* monoclinic MnCo<sub>4</sub>Pd (P2/m, No. 10), (110)-oriented surface, film 4.4 angstroms in thickness: r²SCAN density of states within about 0.2 eV of the Fermi level 0.598 states/eV per atom, largest spin moment on one atom 4.162 μB
* orthorhombic Au<sub>2</sub>Ag (Cmcm, No. 63): r²SCAN density of states within about 0.2 eV of the Fermi level 0.271 states/eV per atom
* Cu<sub>2</sub>Al, slab model of the (001) surface, ca. 11 Å thick, outermost aluminum exchanged for silver: LDA (VWN) density of states within about 0.2 eV of the Fermi level 0.322 states/eV per atom
* rhombohedral Mg<sub>2</sub>Au<sub>4</sub>AgAl (R-3m, No. 166), (11-20)-oriented surface, film 9.1 angstroms in thickness: r²SCAN density of states within about 0.2 eV of the Fermi level 0.314 states/eV per atom
* orthorhombic NbMoSi (Pnma, No. 62), (001)-oriented surface, film 16.1 angstroms in thickness: r2SCAN+rVV10 density of states within about 0.2 eV of the Fermi level 0.739 states/eV per atom
* hexagonal Ti<sub>3</sub>Ir<sub>2</sub>Ge<sub>3</sub> (P-62m, No. 189), (10-10)-oriented surface, film 12.2 angstroms in thickness: r2SCAN+SOC density of states within about 0.2 eV of the Fermi level 0.797 states/eV per atom
* Ti2NbC2N (I4mm), (110) surface, 13.0 Å film: GGA-PBEsol density of states within about 0.2 eV of the Fermi level 0.357 states/eV per atom
* orthorhombic TaNbNi (Fmmm, No. 69), (110)-oriented surface, film 6.3 angstroms in thickness: r²SCAN density of states within about 0.2 eV of the Fermi level 1.077 states/eV per atom